| crystal | symmetry | functional | remark | result |
|---|---|---|---|---|
| Ge3Si | P1 | DFT-LDA | - | calculated largest energy gap near the Fermi level 0.419 eV; calculated ε(lowest unoccupied) − ε(highest occupied) 0.419 eV |
| Ba4AlFeNb2O12 | Amm2, No. 38 | TPSS | doubtful | atomic volume 13.1 Å3/atom |